| Formula | Symmetry | Functional | Remark | Energy of mixing from TiMnCoGe and TiMnCoSn in the F-43m structure [meV/atom] |
|---|---|---|---|---|
| Ti4Mn4Co4Sn3Ge | P-43m | HSEsol | doubtful: it includes the strain energy of another functional's geometry | 14.72 |